CaLaON (space group R3m)
functional: r2SCAN + SOC
hole-band spin splitting: 84 meV
energy separation of the spin-split conduction bands: 0.00 meV

Hf3ZrO8 (space group I-42m)
functional: r2SCAN + SOC
hole-band spin splitting: 0.00 meV
energy separation of the spin-split conduction bands: 0.00 meV

triclinic C12H14N2O4Zn (space group P-1)
functional: r2SCAN + SOC
hole-band spin splitting: 0.00 meV
valence-band spin-splitting coefficient α: 0.00 eV Å
energy separation of the spin-split conduction bands: 0.00 meV
k-linear conduction-band spin-splitting coefficient: 0.00 eV Å

tetragonal MgZrMoO6 (space group P42nm)
functional: r2SCAN + SOC
hole-band spin splitting: 0.00 meV
energy separation of the spin-split conduction bands: 0.00 meV